First-principles data

When Cu$_{2}$MnO$_{2}$F (P$\bar{1}$) is calculated with PBE+U, the net spin moment is 0.67 μB per atom.

We ran r2SCAN on Ti$_{2}$W$_{10}$Al$_{3}$Cu (Fmm2) (+4.5% biaxial strain in the (001) plane) and found that its electronic DOS in a window of about ±0.4 eV centered on the Fermi energy is 0.737 states/eV per atom, its E(ε) − E(0) is 87.33 meV atom⁻¹ and its average in-plane stress (σ$_{xx}$ + σ$_{yy}$)/2 (tensile > 0) is 18.82 GPa.